Simulation summary

crystal	symmetry	method	result
C16H11AgF2N3O2P	P-1	r2SCAN+rVV10	mean net atomic charge of Ag from Bader analysis 0.65 e; mean net atomic charge of C from Bader analysis 0.18 e; mean net atomic charge of P from Bader analysis 3.86 e; mean net atomic charge of O from Bader analysis -1.53 e; mean net atomic charge of N from Bader analysis -1.31 e; mean net atomic charge of H from Bader analysis 0.11 e
HgGaAlS4	I-4	DFT-r2SCAN	mean net atomic charge of Hg from Bader analysis 0.61 e; mean net atomic charge of Ga from Bader analysis 1.33 e; mean net atomic charge of Al from Bader analysis 2.34 e; mean net atomic charge of S from Bader analysis -1.07 e
La2Y4Sb3N2	I4/mmm	r2SCAN+rVV10	mean net atomic charge of La from Bader analysis 1.52 e; mean net atomic charge of Y from Bader analysis 1.66 e; mean net atomic charge of Sb from Bader analysis -1.96 e; mean net atomic charge of N from Bader analysis -1.91 e
Sc4CuAu2Ga	R-3m	DFT-r2SCAN	mean net atomic charge of Sc from Bader analysis 1.58 e; mean net atomic charge of Cu from Bader analysis -1.15 e; mean net atomic charge of Au from Bader analysis -2.02 e; mean net atomic charge of Ga from Bader analysis -1.12 e
Eu2Zn2P3	C2/m	DFT-r2SCAN	mean net atomic charge of Eu from Bader analysis 1.38 e; mean net atomic charge of Zn from Bader analysis 0.54 e; mean net atomic charge of P from Bader analysis -1.28 e
TbRhGe	Pnma	DFT-r2SCAN	mean net atomic charge of Tb from Bader analysis 1.55 e; mean net atomic charge of Rh from Bader analysis -1.03 e; mean net atomic charge of Ge from Bader analysis -0.53 e
Pu2VCl8	C2/m	r2SCAN+U+rVV10	mean net atomic charge of Pu from Bader analysis 2.03 e; mean net atomic charge of V from Bader analysis 1.45 e; mean net atomic charge of Cl from Bader analysis -0.69 e
NiZr6Cl15	Im-3m	DFT-r2SCAN	mean net atomic charge of Ni from Bader analysis -2.17 e; mean net atomic charge of Zr from Bader analysis 2.06 e; mean net atomic charge of Cl from Bader analysis -0.68 e
InAlF6	C2/m	r2SCAN+rVV10	mean net atomic charge of In from Bader analysis 2.25 e; mean net atomic charge of Al from Bader analysis 2.64 e; mean net atomic charge of F from Bader analysis -0.81 e
Rb2CeYS4	P2/m	r2SCAN+rVV10	mean net atomic charge of Rb from Bader analysis 0.80 e; mean net atomic charge of Ce from Bader analysis 1.88 e; mean net atomic charge of Y from Bader analysis 2.05 e; mean net atomic charge of S from Bader analysis -1.38 e
Ti6VMn2	C2/m	DFT-r2SCAN	mean net atomic charge of Ti from Bader analysis 0.44 e; mean net atomic charge of V from Bader analysis -0.06 e; mean net atomic charge of Mn from Bader analysis -1.29 e
NaNi2P3O10	P2_1/m	r2SCAN+U	mean net atomic charge of Na from Bader analysis 0.89 e; mean net atomic charge of Ni from Bader analysis 1.45 e; mean net atomic charge of P from Bader analysis 3.88 e; mean net atomic charge of O from Bader analysis -1.54 e
WRh2Pt	I4/mmm	DFT-r2SCAN	mean net atomic charge of W from Bader analysis 1.18 e; mean net atomic charge of Rh from Bader analysis -0.26 e; mean net atomic charge of Pt from Bader analysis -0.67 e
NiAl3	Pnma	DFT-r2SCAN	mean net atomic charge of Ni from Bader analysis -4.30 e; mean net atomic charge of Al from Bader analysis 1.43 e
MnIn5I7	Cm	r2SCAN+U+rVV10	mean net atomic charge of Mn from Bader analysis 1.15 e; mean net atomic charge of In from Bader analysis 0.61 e; mean net atomic charge of I from Bader analysis -0.60 e
Ru3AlGe2	P4/mmm	DFT-r2SCAN	mean net atomic charge of Ru from Bader analysis -0.94 e; mean net atomic charge of Al from Bader analysis 2.05 e; mean net atomic charge of Ge from Bader analysis 0.39 e
Cu2Ag3Au4	C2/m	DFT-r2SCAN	mean net atomic charge of Cu from Bader analysis 0.34 e; mean net atomic charge of Ag from Bader analysis 0.16 e; mean net atomic charge of Au from Bader analysis -0.29 e
SrCu2F8	C2/m	r2SCAN+rVV10	mean net atomic charge of Sr from Bader analysis 1.77 e; mean net atomic charge of Cu from Bader analysis 1.61 e; mean net atomic charge of F from Bader analysis -0.62 e
MgNi2Al3	P4/mmm	DFT-r2SCAN	mean net atomic charge of Mg from Bader analysis 1.49 e; mean net atomic charge of Ni from Bader analysis -2.00 e; mean net atomic charge of Al from Bader analysis 0.84 e
Sr3Ir4Zn2	C2/m	DFT-r2SCAN	mean net atomic charge of Sr from Bader analysis 1.33 e; mean net atomic charge of Ir from Bader analysis -1.03 e; mean net atomic charge of Zn from Bader analysis 0.07 e
MgS2O7	P-1	DFT-r2SCAN	mean net atomic charge of Mg from Bader analysis 1.80 e; mean net atomic charge of S from Bader analysis 4.05 e; mean net atomic charge of O from Bader analysis -1.41 e
C5H16N2O11S2U	P-1	r2SCAN+rVV10	mean net atomic charge of N from Bader analysis -1.10 e; mean net atomic charge of H from Bader analysis 0.25 e; mean net atomic charge of U from Bader analysis 3.13 e; mean net atomic charge of C from Bader analysis 0.26 e; mean net atomic charge of O from Bader analysis -1.31 e; mean net atomic charge of S from Bader analysis 4.08 e
Tl3SrCd2F9	P-3m1	DFT-r2SCAN	mean net atomic charge of Tl from Bader analysis 0.88 e; mean net atomic charge of Sr from Bader analysis 1.71 e; mean net atomic charge of Cd from Bader analysis 1.49 e; mean net atomic charge of F from Bader analysis -0.81 e
CsLiSnS2	C2/m	r2SCAN+rVV10	mean net atomic charge of Cs from Bader analysis 0.80 e; mean net atomic charge of Li from Bader analysis 0.87 e; mean net atomic charge of Sn from Bader analysis 0.86 e; mean net atomic charge of S from Bader analysis -1.27 e
YPd4Si	Cmmm	DFT-r2SCAN	mean net atomic charge of Y from Bader analysis 1.86 e; mean net atomic charge of Pd from Bader analysis -0.57 e; mean net atomic charge of Si from Bader analysis 0.43 e
Y2PdSi	Amm2	DFT-r2SCAN	mean net atomic charge of Y from Bader analysis 1.65 e; mean net atomic charge of Pd from Bader analysis -1.70 e; mean net atomic charge of Si from Bader analysis -1.60 e
Y6PtAs2Te3	C2/m	r2SCAN+rVV10	mean net atomic charge of Y from Bader analysis 1.75 e; mean net atomic charge of Pt from Bader analysis -2.38 e; mean net atomic charge of As from Bader analysis -1.94 e; mean net atomic charge of Te from Bader analysis -1.42 e
BaSrAl4O8	Imm2	DFT-r2SCAN	mean net atomic charge of Ba from Bader analysis 1.65 e; mean net atomic charge of Sr from Bader analysis 1.65 e; mean net atomic charge of Al from Bader analysis 2.56 e; mean net atomic charge of O from Bader analysis -1.69 e
Rb2CdPuO6	Fm-3m	DFT-r2SCAN	mean net atomic charge of Rb from Bader analysis 0.86 e; mean net atomic charge of Cd from Bader analysis 1.41 e; mean net atomic charge of Pu from Bader analysis 2.73 e; mean net atomic charge of O from Bader analysis -0.98 e
K4O(NO2)2	Ccce	DFT-r2SCAN	mean net atomic charge of K from Bader analysis 0.83 e; mean net atomic charge of N from Bader analysis 0.44 e; mean net atomic charge of O from Bader analysis -0.84 e
Rb2CeU2S6	C2/m	r2SCAN+rVV10	mean net atomic charge of Rb from Bader analysis 0.82 e; mean net atomic charge of Ce from Bader analysis 1.87 e; mean net atomic charge of U from Bader analysis 2.04 e; mean net atomic charge of S from Bader analysis -1.27 e
Sc13Mg2	P-1	DFT-r2SCAN	mean net atomic charge of Sc from Bader analysis 0.20 e; mean net atomic charge of Mg from Bader analysis -1.23 e